DFT results

Crystal, Space group, System, Method, Remark, Binding energy (positive if they attract) [eV]
Ru, No. 194, "Al_Ru–P_Ru defect pair, 96-site supercell, pair separation 4.25 Å, lattice-site separation 4.27 Å, 3 common host neighbors", PBEsol on rescaled r2SCAN geometries, "the same calculation in r2SCAN missed its lab check on indium's pairs in Cu and Ag; the interaction reaches far, so further shells and periodic images may matter", -0.304